adsorbate-free monoclinic HfO₂(1̄11), band of the rock of CH3 bonded to N (the highest in wavenumber of 3 such; 2 modes per cell) at the reacting site after the step SiMe2(NMe2)2 → SiMe2(NMe2)* + NMe2*, 1.3 nm² cell
functional: r2SCAN+rVV10
remark: not checked against measurements; the product may have lower forms
infrared band strength per cell for out-of-plane polarisation: 25 km/mol

α-tellurium dioxide, Pt dopant on a Te site
functional: DD-RSH-CAM
remark: this charge state isn't settled
dNN(Pt–O) at q = -1: 1.94 Å
off-centre displacement of the Pt atom at charge -1: 0.42 Å
dNN(Pt–O) at q = -2: 2.01 Å
off-centre displacement of the Pt atom at charge -2: 0.58 Å
dNN(Pt–O) at q = -4: 2.04 Å
off-centre displacement of the Pt atom at charge -4: 0.32 Å

bare GaAs(110) surface, Ti atom (bonded to 4 N, and to As of the surface) of intact adsorbed Ti(NMe2)4, coverage 0.74 per nm²
functional: HSE06 ΔSCF on r2SCAN+rVV10 geometries
remark: its lab check passed, but had no case like this; its calibration, in a metal, may not carry over; less sure, as electrons probably drifted into a level that the hole pulls down; less sure for a transition metal in a compound
binding energy Eb of the titanium 2p3/2 level with respect to the vacuum level of the surface without adsorbates (calibrated to one measured line): 461.15 eV

amorphous Ta₂O₅ with 4.7 OH groups/nm², N atom (in C6H18N3Ta; bonded to 2 C and Ta; one of 3 alike) of the adsorbed product of the step O-H* + O-Ta(NMe2)4* → (O)2Ta(NMe2)3* + HNMe2 (earlier: Ta(NMe2)5 binds at O-H and loses NMe2 as HNMe2), coverage 0.79 per nm²
functional: HSE06 ΔSCF on r2SCAN+rVV10 geometries
remark: not checked against measurements; one small patch, and a learned potential made the glass; the surface is metastable, as it has a lower form; the product may have lower forms
N 1s core-level shift referenced to N with 2 C neighbours and one Ta neighbour in Ta(NMe2)5 vapour, averaged over 5 such atoms: 0.80 eV

O vacancy near the interface of Hf₀.₅Zr₀.₅O₂/SiO₂ on the (001) surface of Si, 0.2 Å into the Si from interface 4, the lower (001) face of Si against SiO2, at a site bonded to 2 Si, Fermi level at the VBM of Si, against O2 molecules
functional: DFT-r2SCAN
remark: one site in one model; not checked against measurements
defect formation energy in charge state 0: 4.69 eV
defect formation energy in charge state -1: 6.98 eV
defect formation energy in charge state -2: 8.05 eV

β-gallium(III) oxide (C2/m), interstitial Fe atom, charge +3, 5 unpaired electrons
functional: DFT-PBEsol
remark: rough, as a distortion around the defect is nearly unstable
smallest eigenvalue of the on-site force-constant matrix of Fe: 14.2 eV/Å²
on-site force constant of Fe along the intermediate principal axis: 17.7 eV/Å²
largest eigenvalue of the on-site force-constant matrix of Fe: 23.8 eV/Å²

alpha-aluminum oxide (R3̄c), Mn dopant on an Al site, charge +1, spin 3/2, about C3 symmetry, nucleus: Mn with 6 O at 1.87 to 1.92 Å, part of the defect and with the most spin
functional: DD-PBE0 on HSE06 geometries
remark: not checked against measurements
e²Qq/h (⁵⁵Mn): 2.09 MHz

gallium nitride (P6₃mc), O interstitial at a perfect basal screw dislocation, Burgers vector 1/3⟨11-20⟩, line along ⟨11-20⟩, core structure: shuffle set, in the middle of a six-membered ring, one defect per 12.7 Å of line
functional: DFT-r2SCAN
remark: not checked against measurements
core-site defect level (+1/0) above bulk Ev: 0.87 eV
ε(+2/0) − E_VBM in the bulk: 1.01 eV
ε(0/-2) − E_VBM in the bulk: 2.15 eV